Simulation summary

The (001) surface of CaMgIn (Pnma) (8.7 Å film) was studied in PET-OMat-S (machine-learned potential), where its surface energy equals 0.70 J m-2. Within HSE12s, a (10$\bar{1}$0)-oriented As$_{2}$GeHf$_{6}$ surface (P$\bar{6}$2m) (thickness t = 12.4 Å) is found to have a theoretical energy band gap of 0.00 eV. GeHgTe$_{4}$Zn (C2) was studied in Hartree-Fock, where its theoretical energy band gap equals 6.06 eV. Within r²SCAN, Rh at the Ir position (13-fold site) in Ir$_{3}$Si (I4/mcm) (x_Rh = 4.17%) is found to have a density of states within about 0.4 eV of the Fermi energy of 0.550 states/eV per atom. CoNiPd$_{2}$Sn$_{8}$ (I4/mmm) was studied in mBEEF, where its density of states within about 0.4 eV of the Fermi energy equals 0.401 states/eV per atom. A neutral S vacancy in Sc2SeS (P63/mmc) (32-atom cell) was studied in HSE (remark: doubtful: the average over energy may be far from the value at the Fermi level itself, and can even change the other way), where its density of states within about 0.4 eV of the Fermi energy equals 0.364 states/eV per atom. Within r2SCAN+SOC, the (110) surface of Sr2RuH6 (Fm-3m) (10.6 Å film) is found to have a surface energy of 0.79 J m-2. ordered GeSe$_{0.5}$Te$_{0.5}$ (R3m) was studied in vdW-DF3-opt2, where its electron effective mass m* equals 0.29 m_0. Within r²SCAN, a neutral missing F atom in F$_{6}$RhSr (R$\bar{3}$m) (simulation box of 24 atoms) is found to have a mean outward relaxation of the nearest neighbours around the defect of -0.037 Å and a largest atomic shift in the host crystal of 0.365 Å. a (001)-oriented IrSiSr surface (P2$_{1}$3) (thickness t = 12.9 Å) was studied in r²SCAN, where its theoretical energy band gap equals 0.00 eV. Ti at the Sc position (site 3 of 3) in Ru$_{6}$Sc$_{5}$Zr (C2/m) (1-in-10 replacement) was studied in GGA-PBEsol, where its substitution energy E$_{sub}$ equals -0.47 eV. Within r2SCAN+D3(BJ), Sb substituting for Sn (next to 6 S) in NbSnS3Se (P3m1) (1 in 6) is found to have a substitution energy E$_{sub}$ of 1.29 eV. Within HSE, a free-standing 2D crystal of ordered In$_{0.25}$Ga$_{0.75}$Se (remark: doubtful) is found to have an ionisation energy of 6.34 eV. Within optB88-vdW, a neutral P vacancy (site 3 of 7) in Ga5Al2P7 (R3m) (42-atom cell, from the pure elements) (remark: doubtful: it includes the strain energy of another functional's geometry) is found to have a formation energy E$_{f}$ of 3.03 eV. Within HSE, Ni at the Nb position in Ba$_{2}$LaNbO$_{6}$ (C2/m) (1-in-4 replacement) is found to have a theoretical width of the largest electronic gap close to E$_{F}$ of 1.976 eV, a theoretical gap between the highest occupied and lowest unoccupied levels of 0.516 eV, a total magnetization of the cell of 1 Bohr magnetons and a max. atomic spin moment m$_{s}$ of 0.348 Bohr magnetons. Within GW (G0W0@r2SCAN), ordered Si$_{0.5}$Ge$_{0.5}$ (Fmmm) is found to have a theoretical energy band gap of 0.54 eV. Experimentally, Si0.5Ge0.5 (alloy, amorphous) has an optical gap of 1.43 eV (film, hydrogenated a-Si,Ge:H, about 50 at.% Ge, magnetron sputtered, Tauc plot).